Computed values

1. amorphous SiOCN with 11% H (modelled as Si40O40N18C10H14), one triplet O2 molecule, at one cell's lowest site, centred 2.8 Å from the nearest atom of the undisturbed glass, closest contact O to H 2.66 Å: r2SCAN on r2SCAN+rVV10 geometries (remark: not checked against measurements; the glass is a bond-switching model; the search can miss sites where the gas takes an electron or reacts) solution energy E_sol (gas-phase reference, negative = bound) -0.09 eV